Simulation summary

MgO(111) (hydroxylated, bridging OH: 13.1 nm⁻²), N atom (bonded to 2 C and Hf) of intact adsorbed Hf(NMe2)4, surface concentration Γ = 1.09 nm⁻² by r²SCAN+rVV10 → shortest bond length N-C 1.44 Å, longest bond length N-C 1.45 Å, bond length N-Hf 2.08 Å, height above the adsorbate-free surface's top heavy atom 4.8 Å
hydroxylated α-Al2O3(0001) surface with 5.1 terminal and 5.1 bridging OH groups per nm², N atom (in C9H17N2Zr; bonded to 2 C and Zr; one of 2 alike) of the adsorbed product of the step O-H* + ZrCp(NMe2)3 → O-Zr(C5H5)(NMe2)2* + HNMe2, surface concentration Γ = 0.73 nm⁻² by r²SCAN+rVV10 (remark: the product may have lower forms) → shortest bond length N-C 1.45 Å, longest bond length N-C 1.46 Å, bond length N-Zr 2.04 Å, height above the adsorbate-free surface's top heavy atom 2.7 Å
p(2×2) asymmetric-dimer reconstruction of clean Si(100), N atom (bonded to 2 C and Hf, and to Si of the surface; one of 2 alike) of intact adsorbed Hf(NEtMe)4, surface concentration Γ = 0.42 nm⁻² by r²SCAN+rVV10 → shortest bond length N-C 1.49 Å, longest bond length N-C 1.50 Å, bond length N-Hf 2.38 Å, bond length N-Si (to the surface) 1.86 Å, height above the adsorbate-free surface's top heavy atom 1.3 Å
(2×2)-O_fcc/Ir(111) at θ_O = 0.25, N atom (bonded to 2 C and Si; one of 2 alike) of intact adsorbed SiH2(NMe2)2, surface concentration Γ = 0.98 nm⁻² by r²SCAN+rVV10 (remark: at best metastable, as a reacted form is lower) → shortest bond length N-C 1.45 Å, longest bond length N-C 1.46 Å, bond length N-Si 1.69 Å, height above the adsorbate-free surface's top heavy atom 2.8 Å